compound  symmetry  system  functional  remark  result
Cd4SSeTe2  I-42m  -  PET-MAD-S 1.6 (machine-learned potential)  -  arithmetic mean of the Voigt and Reuss shear moduli 13.45 GPa; E_VRH 36.62 GPa; C11 54.15 GPa; C12 38.80 GPa; C13 38.83 GPa; C33 55.54 GPa
In2PAs  R3m  +3% (0001) biaxial strain, out-of-plane dimension fixed  PET-OMat-S (machine-learned potential)  -  lowest optical phonon frequency at Γ (imaginary shown as negative) 39.53 cm-1
AlB5P5As  Pm  [010] axis strained uniaxially by -1%  r2SCAN+SOC  -  cell volume per atom 13.3 Å³ per atom
NiIn2  Fm-3m  -  PBEsol+DMFT  -  long-time d-shell moment in the paramagnet (maximum over sites) 0.039 Bohr magnetons; max. instantaneous d moment 0.943 Bohr magnetons; mass enhancement m*/m 1.147
Ag4Zn2InGa  Cmmm  [001] axis strained by +1.5%, remaining dimensions unchanged  hybrid DFT (HSE06)  -  lowest optical phonon frequency at Γ (imaginary shown as negative) 36.13 cm-1
Pb2Cd2S3Te  Cm  [010] axis strained uniaxially by +1.6%  hybrid DFT (HSE06)  -  calculated E_gap 1.29 eV
Ca2SrBr6  P-62m  -  DFT (r2SCAN)  -  crystal density 4.184 g/cm^3; nearest-neighbor distance averaged over all atoms 3.058 Å; a-axis lattice constant 7.912 Å; lattice constant c 4.737 Å; ⟨d⟩ from the Ca site to its 9 NNs 3.229 Å
LiAg2SbS4  I-4  -  DFT (PBEsol)  -  calculated min. direct gap 0.608 eV
RhPtAl2  Pmmm  -  DFT (r2SCAN)  -  cell volume per atom 13.8 Å³ per atom
Hf2GeS4Se2  Cm  [010] axis strained uniaxially by -1.5%  HSE06+D3(BJ)  -  lowest optical phonon frequency at Γ (imaginary shown as negative) 56.01 cm-1
Ti4Pt4Si3Ge  P-43m  -  DFT (PBEsol)  doubtful  ε_s 23.2
K2CdO2  I4/mmm  -  PET-OMat-S (machine-learned potential)  -  lowest optical phonon frequency at Γ (imaginary shown as negative) 79.60 cm-1; mean κ_lat (T = 300 K) 1.932 W/(m K); in-plane (⊥ c) lattice thermal conductivity at 300 K 1.778 W/(m K); c-axis lattice thermal conductivity at 300 K 2.242 W/(m K); isotopically pure lattice thermal conductivity κ_pure at 300 K, averaged over x, y and z 1.946 W/(m K)